First-principles data

oxygen vacancy near the a-SiO2/a-InGaZnO4 interface (model 2) (4.2 Å into the amorphous InGaZnO4 from interface 1, at a site bonded to 3 Ga) was studied in DFT-HSE06 (remark: one site in one model), where its total spin magnetization in charge state +2 equals 0.00 μB and its d(Ga–Ga), shortest across the vacancy in the +2 charge state equals 3.34 Å.
Within DFT-HSE06, an O monovacancy close to the am-Al2O3/beta-Ga2O3(-201) heterointerface (1.9 Å into the amorphous Al2O3 from interface 2, at a site bonded to 3 Al) (remark: one site in one model) is found to have a total spin magnetization in charge state +2 of 0.00 μB and a d(Al–Al), shortest across the vacancy in the +2 charge state of 3.07 Å.
Within DFT-HSE06, an N vacancy with added 2 H near the interface of SiO2 on GaN(1-100) (0.5 Å into the GaN from interface 1) (remark: one site in one model; the defect moves or rebonds away from this site) is found to have a total spin magnetization in charge state +1 of 0.00 μB.
near-interfacial H_i defect in an a-Al2O3/a-InGa3Zn2O8 stack (2.4 Å into the amorphous Al2O3 from interface 2, bonded to 1 O at charge +1, bonded to 2 Al at charge -1) was studied in DFT-HSE06 (remark: one site in one model), where its total spin magnetization in charge state +1 equals 0.00 μB, its closest-neighbor bond length of the H atom, to O, charge state +1 equals 1.026 Å and its q_IAO(H), charge state +1 equals 0.38 e.
Within DFT-HSE06, an O vacancy in the interface region of SiO2 on Si(001), model 2 (1.4 Å into the amorphous SiO2 from interface 1, at a site bonded to 2 Si) (remark: one site in one model) is found to have a total spin magnetization in charge state 0 of 0.00 μB and a d(Si–Si), shortest across the vacancy in the 0 charge state of 2.44 Å.
an O vacancy with added H near the interface of orthorhombic Hf0.5Zr0.5O2(100) on amorphous SiO2 (0.3 Å into the orthorhombic Hf0.5Zr0.5O2 from interface 1) was studied in DFT-HSE06 (remark: one site in one model; the passivant doesn't stay bonded at the defect; its depth differs with its charge), where its total spin magnetization in charge state +3 equals 0.00 μB, its closest-neighbor bond length of the H atom, to O, charge state +3 equals 0.980 Å and its q_IAO(H), charge state +3 equals 0.41 e.
Within DFT-HSE06, vanadium on Hf's site beside a vacancy of S in free-standing monolayer 1T-HfS2 (remark: such sites, shapes and spins missed their lab check) is found to have a total spin magnetization for charge state +2 of 1 μB, a nearest-neighbour V–S distance in charge state +2 of 2.14 Å, a Q_B(V) at q = +2 of 1.64 e, a total spin magnetization for charge state +1 of 2 μB, a nearest-neighbour V–S distance in charge state +1 of 2.31 Å and a Q_B(V) at q = +1 of 1.57 e.
V_O near the SiO2/4H-SiC(11-20) interface (3.0 Å into the amorphous SiO2 from interface 2, at a site bonded to 2 Si) was studied in DFT-HSE06 (remark: one site in one model), where its total spin magnetization in charge state 0 equals 0.00 μB and its d(Si–Si), shortest across the vacancy in the 0 charge state equals 2.52 Å.
Within r2SCAN+rVV10, one He atom on free-standing graphene with a divacancy whose 4 rim atoms are replaced by N (in its physisorption well) is found to have a total magnetic moment μ_tot (spin contribution) of 0.00 μB.
V_O + 2 H near the a-HfO2/a-InGaZn4O7 interface (6.7 Å into the amorphous InGaZn4O7 from interface 1) was studied in DFT-HSE06 (remark: one site in one model), where its total spin magnetization in charge state +2 equals 0.00 μB.
a single NO molecule on a free-standing h-BN monolayer with a pore formed by removing one six-membered ring and passivating each of the 6 edge atoms with one H (dissociated and chemisorbed) was studied in rev-vdW-DF2 on r2SCAN+rVV10 geometries (remark: bonds of the sheet break open; the molecule pulls one of the sheet's atoms from its place; one such state, which may not be the lowest), where its total magnetic moment μ_tot (spin contribution) equals 1 μB.
free-standing 2H-phase WSe2 monolayer with one Se atom replaced by CH2 was studied in DFT-HSE06 (remark: such sites, shapes and spins missed their lab check), where its total spin magnetization for charge state 0 equals 0.0 μB and its total spin magnetization for charge state -1 equals 1 μB.
Within DFT-HSE06, an O vacancy near the interface of monoclinic HfO2(001) on amorphous SiO2 (0.6 Å into the amorphous SiO2 from interface 1, at a site bonded to 1 Hf + 1 Si) (remark: one site in one model) is found to have a total spin magnetization in charge state +2 of 0.00 μB and a shortest interatomic distance across the vacant site, Si-Hf, for charge state q = +2 of 4.31 Å.
interstitial H in the HfO2/Si(001) interface region (3.7 Å into the Si from interface 1, the upper (001) face of Si against HfO2, bonded to 2 Si at charge +1, bonded to 1 Si at charge -1) was studied in DFT-HSE06 (remark: one site in one model), where its total spin magnetization in charge state +1 equals 0.00 μB, its closest-neighbor bond length of the H atom, to Si, charge state +1 equals 1.596 Å and its q_IAO(H), charge state +1 equals -0.14 e.
Within DFT-HSE06, a Si dangling bond (backed by two N and one O) with added SH near the interface of Si4O5N2 on Si(001) (1.9 Å into the amorphous Si4O5N2 from interface 1) (remark: one site in one model) is found to have a total spin magnetization in charge state 0 of 0.00 μB.
single Sb atom on suspended single-layer 1T-PtS2 with one V_S in the top face (at the transition state for passing through) was studied in r2SCAN+rVV10, where its net spin magnetization equals 1 μB.